Ac(CN2)F [Cmcm] was studied in r²SCAN shifted to the HSE06 gap, where its energy at which direct absorption first reaches 1 per micrometre equals 5.26 eV, its computed E_onset − Eg equals 0.88 eV, its energy at which direct absorption first reaches 10 per micrometre equals 5.74 eV, its direct absorption coefficient at 589 nm equals 0.00 per μm and its maximum theoretical PV efficiency for a 0.5-micrometer-thick absorber (direct absorption only) equals 0.0 %. Within DFT (r2SCAN), CsCl-type ZnMn is found to have a Fermi-level DOS projected onto Mn 3d orbitals (per eV per Mn atom) of 0.52 and a Fermi-level DOS projected onto Zn 3d orbitals (per eV per Zn atom) of 0.007. PbTlCaLi [F-43m] was studied in hybrid DFT (HSE06), where its computed Eg equals 0.0 eV. FeRaO2Br [Cmcm] was studied in r²SCAN+U, where its E_form equals -2.0 eV per atom. CsKIn2Cl4 [P2/m] was studied in r²SCAN+rVV10, where its mh* along b equals 1.7 m_e, its valence-band hole effective mass at an angle of 7° to a equals 2.6 m_e and its mh* (7° from c*) equals 2.7 m_e. Within DFT (r2SCAN), AlGa8In2 [P4/mmm] is found to have a real part ε1 of the complex permittivity for 633 nm light of -34 and an imaginary part of the dielectric function at 633 nm of 27. Within r²SCAN+rVV10, Cu3AsTe4 [Pmn2_1] is found to have a volume per atom of 26 Å³ per atom. Within DFT (r2SCAN), Y(CN2)F [P21/m] is found to have a stiffness matrix element C46 of 5.6 GPa. CuC4N10H10Br2 [P-1] was studied in r²SCAN+rVV10, where its Cu magnetic moment equals 0.58 μB and its Br magnetic moment equals 0.10 μB. Within DFT (r2SCAN), La4CoIn3 [P4/mmm] is found to have a volume per atom of 29 Å³ per atom. Within hybrid DFT (HSE06), PbFCl-type praseodymium oxychloride (remark: 4f levels left out) is found to have a computed Eg of 6.0 eV. CeBa2Li2O5 [C2/m] was studied in DFT (r2SCAN), where its stiffness matrix element C44 equals 50.7 GPa, its stiffness matrix element C55 equals 46.9 GPa, its stiffness matrix element C66 equals 36.1 GPa, its stiffness matrix element C15 equals 3.8 GPa, its stiffness matrix element C25 equals 7.6 GPa and its stiffness matrix element C35 equals -5.7 GPa. Mg3ZnO4 [Cmmm] was studied in DFT (r2SCAN), where its volume per atom equals 9 Å³ per atom. Within DFT (r2SCAN), Mo2Rh9Pd [P4/mmm] is found to have a Vzz(Mo) of 0.59 ×10²¹ V/m², a Mo-site field-gradient asymmetry parameter of 0.00, a Mo NQCC (absolute value) of 0.312 MHz and a frequency of the uppermost Mo NQR line of 0.094 MHz. AuCu2PS4 [I-42m] was studied in hybrid DFT (HSE06), where its computed Eg^dir equals 1.93 eV, its computed Eg (with SOC) equals 1.83 eV and its computed direct band gap with SOC equals 1.89 eV. Within DFT (r2SCAN), Ga9ZrY2 [P4/mmm] is found to have a real part ε1 of the complex permittivity for 633 nm light of -8.8 and an imaginary part of the dielectric function at 633 nm of 31. W3TiRb2O12 [C2] was studied in DFT (r2SCAN), where its CBM effective mass equals 3.80 m_e. Within r²SCAN+rVV10, ZrCaSb [I4/mmm] is found to have a volume-normalised absorption cross-section of a small spherical particle in water over 400–700 nm of 16 μm²/μm³ and a volume-normalised absorption cross-section of a small spherical particle in water over 700–1350 nm of 10 μm²/μm³. Within DFT (r2SCAN), Co6HfGe6 [P6/mmm] is found to have a Hf 5d PDOS per atom integrated over occupied states of 3.3, a centre of gravity of the occupied Hf 5d states with respect to the Fermi energy of -3.46 eV, a Co 3d PDOS per atom integrated over occupied states of 8.0, a centre of gravity of the occupied Co 3d states with respect to the Fermi energy of -1.90 eV, a Ge 4s PDOS per atom integrated over occupied states of 1.4 and a centre of gravity of the occupied Ge 4s states with respect to the Fermi energy of -9.46 eV. Na12Cs2S7 [P-3] was studied in DFT (r2SCAN), where its volume per atom equals 24 Å³ per atom. SnSr2Ge3 [Pnma] was studied in DFT (r2SCAN), where its Sn 5s PDOS per atom integrated over occupied states equals 1.4, its centre of gravity of the occupied Sn 5s states with respect to the Fermi energy equals -7.84 eV, its Sn 5p PDOS per atom integrated over occupied states equals 2.6, its centre of gravity of the occupied Sn 5p states with respect to the Fermi energy equals -3.83 eV, its Ge 4s PDOS per atom integrated over occupied states equals 1.6 and its centre of gravity of the occupied Ge 4s states with respect to the Fermi energy equals -8.54 eV. Cr2As [P4/nmm] was studied in DFT (r2SCAN), where its Cr 3d PDOS per atom integrated over occupied states equals 5.0, its centre of gravity of the occupied Cr 3d states with respect to the Fermi energy equals -2.26 eV, its As 4s PDOS per atom integrated over occupied states equals 1.6, its centre of gravity of the occupied As 4s states with respect to the Fermi energy equals -12.09 eV, its As 4p PDOS per atom integrated over occupied states equals 4.0 and its centre of gravity of the occupied As 4p states with respect to the Fermi energy equals -4.31 eV. SnCoGdH2 [P6_3/mmc] was studied in DFT (r2SCAN), where its volume per atom equals 13 Å³ per atom. MoCaO3 [P-1] was studied in r²SCAN+U, where its K/G equals 2.12, its longitudinal acoustic velocity equals 7.52 km s⁻¹, its vt equals 4.04 km s⁻¹, its mean sound speed equals 4.51 km s⁻¹, its Debye temperature (ΘD) equals 586 K and its lower limit of lattice thermal conductivity equals 1.7 W/mK.